Simulation summary

We ran r2SCAN+U on trigonal Cs8Co5O14 [No. 150] (remark: the magnetic order is undecided) and found that its net magnetic moment μ is 0.2 μ_B/atom. When cubic Cs2CuFe(CN)6 [No. 225] is calculated with r2SCAN+rVV10, the E_form is -0.1 eV/atom.